Formula  System  Theory  Remark  Result
InGaZnO4 in the amorphous state  O atom (bonded to 2 In, 1 Ga and 1 Zn; 3.19 Å from the defect) at an O vacancy holding two H (charge 0; as two H on metals; the missing O was bonded to 1 In and 2 Ga; nearest metals Ga at 2.0 Å, Ga at 2.0 Å, In at 2.4 Å, Zn at 2.9 Å and Zn at 3.0 Å)  r2SCAN  such values missed their lab check; a learned potential made the glass  C_Q (e²qQ/h) of ¹⁷O -1.71 MHz; electric-field-gradient (EFG) asymmetry η 0.61
amorphous SiO2 with 4.1 OH per nm²  etch step (*O)SiF3 + H2(g) → *OH + SiHF3(g) (H2 breaking the last Si-O back bond; once the site has reacted with 2 HF), at the Si that starts bonded to F at 1.56, F at 1.57, F at 1.57 and O at 1.60 Å, whose 1.60 Å bond breaks, 1.45 nm² cell  r²SCAN+rVV10  one patch of a glass that a learned potential made; one site of one small amorphous model; the surface is metastable, as it has a lower form  highest occupied energy level of the slab relative to vacuum after the reaction step and removal of any gaseous product -8.11 eV; position of the slab's lowest empty electronic level after the step and loss of any gaseous product (vacuum level set to zero) -1.72 eV; change in perpendicular dipole moment per cell from the starting surface to the end of the step (positive towards the vacuum, any evolved gas removed) 0.02 e Å
amorphous HfO2 with 6.7 OH per nm²  recoil ejection of OH from the surface, kick along the outward normal to the group OH as a whole, which has 1 O-Hf bond to the surface and whose O lies 0.54 Å below the highest atom, 1.19 nm² cell at 0 K  PBEsol on r²SCAN geometries  not checked against measurements; a learned potential made the glass  E_removal (neutral OH to infinite separation, unrelaxed) 6.20 eV